formula & system & method & remark & result \\
\hline
aqueous reaction H2O2 + H8Si4 (SMILES [SiH2]1[SiH2][SiH2][SiH2]1) → H2O + H8OSi4 (SMILES O1[SiH2][SiH2][SiH2][SiH2]1) & non-ionized species at 1 mol·L⁻¹ in pure water, solvent not modeled explicitly & ωB97M-V/C-PCM//B3LYP-D4 & checked against only a few measurements & Gibbs free energy change for the reaction at 25 °C -520.2 kJ/mol \\
formation of SiF3(OH) and GeH4 from SiF3(GeH3) and H2O in aqueous solution & non-ionized species at 1 mol·L⁻¹ in pure water, solvent not modeled explicitly & DLPNO-CCSD(T)/CBS//B3LYP-D4 plus ωB97M-V/SMD solvation & checked against only a few measurements & Gibbs free energy change for the reaction at 25 °C -102.6 kJ/mol \\
formation of SiH3(OH) and SiH4 from H2O and Si2H6 in aqueous solution & non-ionized species at 1 mol·L⁻¹ in pure water, solvent not modeled explicitly & ωB97M-V/C-PCM//B3LYP-D4 & checked against only a few measurements & Gibbs free energy change for the reaction at 25 °C -87.9 kJ/mol \\
formation of CH3COOH and SiH2(OH)(OAsH2) from CH3C(O)OOH and SiH2(OH)(AsH2) in aqueous solution & non-ionized species at 1 mol·L⁻¹ in pure water, solvent not modeled explicitly & ωB97M-V/SMD//B3LYP-D4 & checked against only a few measurements & Gibbs free energy change for the reaction at 25 °C -391.7 kJ/mol; electronic energy difference ΔEel (products minus reactants) -398.3 kJ/mol \\
conversion of H2O + Si(OH)3(CH2Si(OH)3) to Si(OH)3(CH3) + Si(OH)4 in water & non-ionized species at 1 mol·L⁻¹ in pure water, solvent not modeled explicitly & r2SCAN-D4/SMD//B3LYP-D4 & checked against only a few measurements & Gibbs free energy change for the reaction at 25 °C -96.4 kJ/mol \\
the aqueous reaction Si(CH3)(OCH3)2(CH2OC(O)(C(CH3)(=CH2))) + H2O → Si(OH)(CH3)(OCH3)(CH2OC(O)(C(CH3)(=CH2))) + CH3OH & undissociated molecules at 1 mol/L in pure water, no explicit solvent & LC-ωPBE-D3(BJ)/SMD//B3LYP-D4 & checked against only a few measurements & Gibbs free energy change for the reaction at 25 °C -9.4 kJ/mol \\
formation of SiF(OH)2(CH2CH2CH2NH2) and SiH3(OH) from HF and Si(OH)2(OSiH3)(CH2CH2CH2NH2) in aqueous solution & non-ionized species at 1 mol·L⁻¹ in pure water, solvent not modeled explicitly & ωB97M-V/SMD//B3LYP-D4 & checked against only a few measurements; the continuum hydrates HF too weakly & Gibbs free energy change for the reaction at 25 °C -26.1 kJ/mol; electronic energy difference ΔEel (products minus reactants) -25.4 kJ/mol \\
the aqueous reaction H2O2 + GeF2(SiH3)2 → H2O + GeF2(SiH3)(OSiH3) & undissociated molecules at 1 mol/L in pure water, no explicit solvent & PBE0-D3(BJ)/SMD//B3LYP-D4 & checked against only a few measurements & Gibbs free energy change for the reaction at 25 °C -427.8 kJ/mol \\
conversion of HF + Si(OH)3(OGe(OH)3) to SiF(OH)3 + Ge(OH)4 in water & non-ionized species at 1 mol·L⁻¹ in pure water, solvent not modeled explicitly & LC-ωPBE-D3(BJ)/SMD//B3LYP-D4 & checked against only a few measurements; the continuum hydrates HF too weakly & Gibbs free energy change for the reaction at 25 °C -36.3 kJ/mol \\
the aqueous reaction H2O2 + Sn(OH)3(OSn(OH)3) → Sn(OH)3(OOH) + Sn(OH)4 & undissociated molecules at 1 mol/L in pure water, no explicit solvent & r2SCAN-D4/SMD//B3LYP-D4 & checked against only a few measurements & Gibbs free energy change for the reaction at 25 °C 5.0 kJ/mol \\
reaction H2O + [SiH2(BH3)(SiH2OH)]⁻ = SiH2(OH)2 + [SiH3(BH3)]⁻ (aqueous, as written) & non-ionized species at 1 mol·L⁻¹ in pure water, solvent not modeled explicitly & ωB97M-V/C-PCM//B3LYP-D4 & checked against only a few measurements & Gibbs free energy change for the reaction at 25 °C -118.2 kJ/mol \\
formation of Si(OH)4 and HfF4 from HF and Si(OH)3(OHfF3) in aqueous solution & non-ionized species at 1 mol·L⁻¹ in pure water, solvent not modeled explicitly & ωB97M-V/SMD//B3LYP-D4 & checked against only a few measurements; the continuum hydrates HF too weakly & Gibbs free energy change for the reaction at 25 °C -36.7 kJ/mol; electronic energy difference ΔEel (products minus reactants) -25.7 kJ/mol \\
the aqueous reaction HBr + In(OH)2(OIn(OH)2(H2O))(H2O) → InBr(OH)2(H2O) + In(OH)3(H2O) & undissociated molecules at 1 mol/L in pure water, no explicit solvent & LC-ωPBE-D3(BJ)/SMD//B3LYP-D4 & checked against only a few measurements & Gibbs free energy change for the reaction at 25 °C -69.1 kJ/mol \\
formation of GeH4 and GeF(OH)(SiH3)2 from HF and Ge(OH)(GeH3)(SiH3)2 in aqueous solution & non-ionized species at 1 mol·L⁻¹ in pure water, solvent not modeled explicitly & LC-ωPBE-D3(BJ)/SMD//B3LYP-D4 & checked against only a few measurements; the continuum hydrates HF too weakly & Gibbs free energy change for the reaction at 25 °C -33.3 kJ/mol \\
the aqueous reaction H2O + SiH(SiH3)(OSiH3)2 → Si(OH)(SiH3)(OSiH3)2 + H2 & undissociated molecules at 1 mol/L in pure water, no explicit solvent & LC-ωPBE-D3(BJ)/SMD//B3LYP-D4 & checked against only a few measurements & Gibbs free energy change for the reaction at 25 °C -86.9 kJ/mol \\
aqueous reaction H3PO4 + H6O10Si6 (SMILES O[Si]12O[SiH]3O[SiH]4O[SiH](O3)O[SiH](O[SiH](O4)O1)O2) → H9O14PSi6 (SMILES O=P(O)(O)O[Si]1(O)O[SiH]2O[SiH]3O[SiH](O)O[SiH](O3)O[SiH](O2)O1) & non-ionized species at 1 mol·L⁻¹ in pure water, solvent not modeled explicitly & LC-ωPBE-D3(BJ)/SMD//B3LYP-D4 & checked against only a few measurements & Gibbs free energy change for the reaction at 25 °C 22.8 kJ/mol \\
formation of Si(NH2)(OSiH3)3 and H2O from NH3 and Si(OH)(OSiH3)3 in aqueous solution & non-ionized species at 1 mol·L⁻¹ in pure water, solvent not modeled explicitly & r2SCAN-D4/SMD//B3LYP-D4 & checked against only a few measurements & Gibbs free energy change for the reaction at 25 °C 46.9 kJ/mol \\
formation of P(O)(OH)2(OHfF3) and Si(OH)4 from H3PO4 and Si(OH)3(OHfF3) in aqueous solution & non-ionized species at 1 mol·L⁻¹ in pure water, solvent not modeled explicitly & LC-ωPBE-D3(BJ)/SMD//B3LYP-D4 & checked against only a few measurements & Gibbs free energy change for the reaction at 25 °C -5.4 kJ/mol \\
the aqueous reaction HBr + Zr(OH)3(OZr(OH)3) → ZrBr(OH)3 + Zr(OH)4 & undissociated molecules at 1 mol/L in pure water, no explicit solvent & ωB97M-V/C-PCM//B3LYP-D4 & checked against only a few measurements & Gibbs free energy change for the reaction at 25 °C -41.1 kJ/mol \\
formation of SiH3F and SiH2(OH)2 from H2O and SiH2(OH)(SiH2F) in aqueous solution & non-ionized species at 1 mol·L⁻¹ in pure water, solvent not modeled explicitly & PBE0-D3(BJ)/SMD//B3LYP-D4 & checked against only a few measurements & Gibbs free energy change for the reaction at 25 °C -107.3 kJ/mol \\
the aqueous reaction H2O + Si(OH)3(SiH2OH) → SiH3(OH) + Si(OH)4 & undissociated molecules at 1 mol/L in pure water, no explicit solvent & PBE0-D3(BJ)/SMD//B3LYP-D4 & checked against only a few measurements & Gibbs free energy change for the reaction at 25 °C -119.5 kJ/mol \\
the aqueous reaction Si(CH3)(NH2)2(NHSiH3) + H3PO4 → Si(CH3)(NH2)2(OP(O)(OH)2) + SiH3(NH2) & undissociated molecules at 1 mol/L in pure water, no explicit solvent & LC-ωPBE-D3(BJ)/SMD//B3LYP-D4 & checked against only a few measurements & Gibbs free energy change for the reaction at 25 °C -80.3 kJ/mol \\
the aqueous reaction HCl + Ge(OH)3(NH2) → NH3 + GeCl(OH)3 & undissociated molecules at 1 mol/L in pure water, no explicit solvent & PBE0-D3(BJ)/SMD//B3LYP-D4 & checked against only a few measurements & Gibbs free energy change for the reaction at 25 °C -52.4 kJ/mol \\
formation of SiF(OH)(NH2)2 and SiH3(OH) from HF and Si(OH)(NH2)2(OSiH3) in aqueous solution & non-ionized species at 1 mol·L⁻¹ in pure water, solvent not modeled explicitly & LC-ωPBE-D3(BJ)/SMD//B3LYP-D4 & checked against only a few measurements; the continuum hydrates HF too weakly & Gibbs free energy change for the reaction at 25 °C -34.2 kJ/mol \\